optB88-vdW//rev-vdW-DF2 predicts that an adlayer of Cp on Al-terminated Ni2Al3(10-11) (1.93 nm² of surface per periodic cell) (remark: not checked against measurements; at best metastable in rev-vdW-DF2; a forced packing, past saturation) has an average formation energy per adsorbed species at 6.2 per square nanometre, relative to CH4 and H2 in the gas phase of 6.15 eV.

r2SCAN+rVV10//rev-vdW-DF2 predicts that an adlayer of Cp on Ir(100) (1.86 nm² cell) (remark: not checked against measurements) has an average formation energy per adsorbed species at 0.5 per square nanometre, relative to CH4 and H2 in the gas phase of 3.23 eV, an average formation energy per adsorbed species at 1.1 per square nanometre, relative to CH4 and H2 in the gas phase of 3.28 eV, an average formation energy per adsorbed species at 1.6 per square nanometre, relative to CH4 and H2 in the gas phase of 3.33 eV, an average formation energy per adsorbed species at 2.1 per square nanometre, relative to CH4 and H2 in the gas phase of 3.38 eV, an average formation energy per adsorbed species at 2.7 per square nanometre, relative to CH4 and H2 in the gas phase of 3.44 eV and an average formation energy per adsorbed species at 3.2 per square nanometre, relative to CH4 and H2 in the gas phase of 3.96 eV.

rev-vdW-DF2 predicts that an adlayer of C2H5 on Al/Cu-terminated η2-CuAl(001) (axes b < c < a) (1.23 nm² of surface per periodic cell) (remark: not checked against measurements) has an average formation energy per adsorbed species at 6.5 per square nanometre, relative to CH4 and H2 in the gas phase of 1.02 eV and an average formation energy per adsorbed species at 8.1 per square nanometre, relative to CH4 and H2 in the gas phase of 1.26 eV.

rev-vdW-DF2 gives F* on Al-terminated D023-ZrAl3(110) (1.47 nm² of surface per periodic cell) (remark: not checked against measurements; lies above a mixture of thinner and denser layers in rev-vdW-DF2) a mean formation energy per adsorbate at 4.1 per nm², against F2(g) of -4.43 eV and a mean formation energy per adsorbate at 6.1 per nm², against F2(g) of -4.39 eV.